Simulation summary

With PBEsol, we obtain for Ir8AgPtCu2 (space group No. 44) an electronic density of states near the Fermi level (within about 0.4 eV) of 1.211 states/eV per atom, a Hill-averaged shear modulus GH of 102.1 GPa, an E_VRH of 275.6 GPa, a maximum phonon frequency at Γ (simulation cell) of 228.1 cm^-1, an E_mix (ref. Ir4AgCu and Ir4PtCu, both Amm2) of -0.882 meV/atom and a Poisson's ratio (Voigt–Reuss–Hill average) of 0.349.

With r2SCAN+SOC, we obtain for a neutral La interstitial in LaTiO3 (space group P-1) (30-atom cell) an electronic density of states near the Fermi level (within about 0.4 eV) of 0.337 states/eV per atom.

With SCAN, we obtain for Ca3AuAl3Ge2 (space group No. 157) an electronic density of states near the Fermi level (within about 0.4 eV) of 0.188 states/eV per atom.

With N12, we obtain for Pd substituting for Co in CoNiCu2 (space group P3m1) (11.1% Pd) an electronic density of states near the Fermi level (within about 0.4 eV) of 0.892 states/eV per atom, a spin polarization around the Fermi energy of -54.87 %, a net spin magnetic moment per cell of 16.7 μ_B and a maximum local spin moment of 1.556 μ_B.

Calculations on a neutral Nb antisite on the Co site (Nb_Co) (site 1 of 2) in TiNbCo6 (space group No. 187) (supercell of 24 atoms) with AM05 (remark: doubtful: the average over energy may be far from the value at the Fermi level itself, and can even change the other way) yield an electronic density of states near the Fermi level (within about 0.4 eV) of 1.115 states/eV per atom.

With r2SCAN+rVV10, we obtain for ZrSc7Pt4Zn2 (space group C2/m) (close pair) an electronic density of states near the Fermi level (within about 0.4 eV) of 0.648 states/eV per atom.

With vdW-DF3-opt1, we obtain for molybdenum phosphide (MoP) (space group No. 156) an electronic density of states near the Fermi level (within about 0.4 eV) of 0.411 states/eV per atom.

With LDA, we obtain for SnSi3C (space group No. 160) an electronic density of states near the Fermi level (within about 0.4 eV) of 0.158 states/eV per atom.

With PBEsol, we obtain for Sn3Ge7Si2 (space group No. 156) (remark: doubtful) an electronic density of states near the Fermi level (within about 0.4 eV) of 0.197 states/eV per atom.

With LDA, we obtain for Fe5Si3 (space group No. 193) an electronic density of states near the Fermi level (within about 0.4 eV) of 1.002 states/eV per atom, a spin polarization around the Fermi energy of -32.75 % and a maximum local spin moment of 1.654 μ_B. In the lab, Fe5Si3 (P63/mcm) shows an ordered moment of 1.05 μB (Mn5Si3 type, for Fe, one of two inequivalent Fe sites).

With TASK, we obtain for a Bi atom occupying a Te lattice site (Bi_Te) in 1T-silicon ditelluride (1 of 36 replaced) (remark: doubtful) an electronic density of states near the Fermi level (within about 0.4 eV) of 0.268 states/eV per atom.

With PBEsol, we obtain for AgPd7 (space group No. 12) an electronic density of states near the Fermi level (within about 0.4 eV) of 1.530 states/eV per atom and a mixing energy relative to Ag and Pd in the P63/mmc structure of -10.25 meV/atom.

Calculations on TaSn3S6Se2 (space group No. 6) with LDA yield an electronic density of states near the Fermi level (within about 0.4 eV) of 0.185 states/eV per atom.

Calculations on a K atom occupying a Ba lattice site (K_Ba) in Ba4Zn4N (space group No. 139) (1 of 16 replaced) with HSE03 yield an electronic density of states near the Fermi level (within about 0.4 eV) of 0.653 states/eV per atom.

With MS-B86bl, we obtain for a Te atom occupying a S lattice site (Te_S) (next to 2 Sn and 1 Ta) in TaSn3S4Se4 (space group No. 10) (1 of 8 replaced) an electronic density of states near the Fermi level (within about 0.4 eV) of 0.191 states/eV per atom.

Calculations on a Cr atom occupying a Ta lattice site (Cr_Ta) in 1T-tantalum disulfide (11.1% Cr doping) with r2SCAN+rVV10+SOC yield an electronic density of states near the Fermi level (within about 0.4 eV) of 0.416 states/eV per atom, a net spin magnetic moment per cell of 2.44 μ_B, a maximum local spin moment of 2.740 μ_B and a largest absolute orbital contribution to an atom's magnetic moment of 0.004 μ_B.

With r2SCAN, we obtain for LiRaAgAs2 (space group No. 119) (remark: doubtful: the average over energy may be far from the value at the Fermi level itself, and can even change the other way) an electronic density of states near the Fermi level (within about 0.4 eV) of 0.178 states/eV per atom.

With HSE06, we obtain for NaSr2Ta3O9 (space group No. 164) an electronic density of states near the Fermi level (within about 0.4 eV) of 0.167 states/eV per atom.

Calculations on Sc6InGa (space group No. 123) with r2SCAN+SOC yield an electronic density of states near the Fermi level (within about 0.4 eV) of 1.362 states/eV per atom.

With BEEF-vdW, we obtain for neutral H in an interstitial position (H_i) in Ta2MoVS8 (space group No. 25) (supercell of 24 atoms) an electronic density of states near the Fermi level (within about 0.4 eV) of 0.485 states/eV per atom, a spin polarization around the Fermi energy of -1.41 %, a net spin magnetic moment per cell of 0.628 μ_B and a maximum local spin moment of 0.241 μ_B.

With BEEF-vdW, we obtain for a neutral Sc vacancy (V_Sc) in Sc2CuGa2 (space group No. 127) (supercell of 30 atoms) an electronic density of states near the Fermi level (within about 0.4 eV) of 0.738 states/eV per atom.

Calculations on a neutral Sn antisite on the Ga site (Sn_Ga) in Y5Ga2Sn (space group No. 69) (supercell of 32 atoms) with HSE06 yield an electronic density of states near the Fermi level (within about 0.4 eV) of 0.695 states/eV per atom.

With r2SCAN, we obtain for silver trifluoride (AgF3) (space group No. 204) an electronic density of states near the Fermi level (within about 0.4 eV) of 0.249 states/eV per atom.

With SOGGA, we obtain for TaWIr6 (space group P4/mmm) an electronic density of states near the Fermi level (within about 0.4 eV) of 0.469 states/eV per atom.